Formula; Symmetry; Case; Method; Result
Al; Fm-3m, cubic; pair of substitutional ruthenium atoms on the Al sublattice, 108-site supercell, 3.12 Å apart, on lattice sites 2.82 Å apart, sharing 4 host neighbours; DFT (r2SCAN); "change in relaxation volume upon pair formation 3.3 Å^3; maximum displacement d_max of the host atoms 0.20 Å; partial charge on ruthenium from Bader analysis -3.45 e; shortest ruthenium-aluminum distance 2.65 Å; displacement of Ru from the ideal lattice site 0.15 Å"
Cu; Fm-3m, cubic; pair of substitutional zinc (replacing copper) and interstitial nitrogen atoms, 108-site supercell, 4.02 Å apart, sharing 1 host neighbour, N beside 6 Cu; DFT (r2SCAN); "change in relaxation volume upon pair formation -0.2 Å^3; maximum displacement d_max of the host atoms 0.13 Å; partial charge on zinc from Bader analysis 0.28 e; shortest zinc-copper distance 2.48 Å; displacement of Zn from the ideal lattice site 0.03 Å; partial charge on nitrogen from Bader analysis -1.21 e"